GaAlNAs (P3m1)
functional: MACE-MPA-0 (machine-learned potential)
volume: 16.7 Å³ per atom